DFT results

Compound  Space group  System  Theory  Result
LiNbO3-type ZnPbO3  -  -  DFT-HSE06  calculated band gap Eg 1.32 eV
triclinic W7PbCa23PoO48  P1, No. 1  -  r2SCANh  calculated band gap Eg 2.93 eV
orthorhombic Pd2S3  Pmmn, No. 59  neutral sulfur vacancy defect (VS), S-rich  r2SCAN+rVV10  E_form 1.74 eV
orthorhombic Al7As4PS3  Pmc21, No. 26  (310) surface plane  r2SCAN+rVV10  surface energy σ 0.81 J/m^2
monoclinic TaMg5Cu3N6  C2, No. 5  -  DFT-r2SCAN  formation energy per atom -0.61 eV/atom
tetragonal NbSiO4  I41/amd, No. 141  -  DFT-r2SCAN  formation energy per atom -2.81 eV/atom
monoclinic ordered GeSe0.5S1.5  P2/c, No. 13  -  r2SCAN+rVV10  net spin moment 0.00 μB/atom
CoSbSe  Pmn21  -  r2SCAN+D3  mean atomic volume 18.2 A^3/atom
orthorhombic MgSb2S4  Pnma, No. 62  -  DFT-HSE06  mean atomic volume 23.4 A^3/atom
triclinic Be8Zn2PoTe9  P1, No. 1  hydrogen interstitial (H_i)  r2SCAN+rVV10, against HSE06's band edges  depth of the defect's deepest level from the nearer band edge 0.76 eV; donor depth below Ec 1.84 eV; acceptor ionization energy ΔEA from the valence band edge 0.76 eV; formation energy of interstitial H⁺ with the Fermi level at the valence band maximum 1.38 eV
rhombohedral FeNiTe  R3m, No. 160  -  DFT-r2SCAN  formation energy per atom 0.03 eV/atom
hexagonal GaCuLa4As2F2  P63/mmc, No. 194  -  DFT-PBEsol  specific surface energy of the easiest face in its most favourable termination 0.48 J/m^2; electron work function for the energetically most favorable surface orientation and termination 1.94 eV